Calculated properties

compound  space group  system  method  result
Cu3Au-type Cu3Pd  -  -  GGA-PBEsol  density of states N(E) averaged over approximately EF ± 0.2 eV 0.374 states/eV per atom; Drude plasma energy ħω_p averaged over directions 7.006 eV; product of resistivity and electron mean free path, averaged over directions 7.963 10⁻¹⁶ Ω m²; structural energy difference relative to the I4/mmm form -8.03 meV per atom
cubic Cu7Te  Fm-3m  fixed Pd7Te cell  DFT-LDA  density of states N(E) averaged over approximately EF ± 0.2 eV 0.368 states/eV per atom
orthorhombic CdY2La  Pmm2  fixed LaY2In cell  HSE  density of states N(E) averaged over approximately EF ± 0.2 eV 0.927 states/eV per atom; Fermi-surface average of vF 2.570 10⁵ m/s
tetragonal ordered Mg0.5Zn0.5La2  P4/mmm  -  AM05  density of states N(E) averaged over approximately EF ± 0.2 eV 1.295 states/eV per atom
orthorhombic ScAu2F5  Immm  under 6 GPa pressure  rev-vdW-DF2  density of states N(E) averaged over approximately EF ± 0.2 eV 0.253 states/eV per atom
hexagonal AgZnLa2Ge2  P-6m2  -  r2SCAN+SOC  density of states N(E) averaged over approximately EF ± 0.2 eV 0.781 states/eV per atom
tetragonal AlCuCo  I4mm  uniaxial strain ∥ [110]: -1.2%  GGA-PBEsol  density of states N(E) averaged over approximately EF ± 0.2 eV 0.518 states/eV per atom; Fermi-surface average of vF 3.656 10⁵ m/s; Drude plasma energy ħω_p averaged over directions 4.456 eV; product of resistivity and electron mean free path, averaged over directions 11.53 10⁻¹⁶ Ω m²; strain-induced change in total energy 1.023 meV per atom; longitudinal stress in uniaxial tension (+) or compression (−) -2.374 GPa
CaCd5  P6/mmm  on the lattice of CaAu5  GGA-PBEsol  density of states N(E) averaged over approximately EF ± 0.2 eV 0.326 states/eV per atom; Drude plasma energy ħω_p averaged over directions 5.803 eV; basal-plane Drude plasma energy ħω_p 5.512 eV; ħω_p,c 6.347 eV; product of resistivity and electron mean free path, averaged over directions 13.66 10⁻¹⁶ Ω m²; basal-plane resistivity scaling figure of merit (ρ0λ) 14.30 10⁻¹⁶ Ω m²